single Ir adatom on a pseudomorphic Cu monolayer on Ir(111); r2SCAN+rVV10 (remark: the added element's arrangement is assumed); nearest-neighbor Cu distance at the lowest-energy site 2.36 Å; vertical adatom height in the most favourable adsorption site, referenced to the clean surface's outermost atom 1.60 Å; q_Bader at the most stable adsorption site -0.38 e; adatom spin moment magnitude (Hirshfeld) at the preferred adsorption site 1.40 Bohr magnetons; relative energy of the hcp site with respect to the fcc site 0.110 eV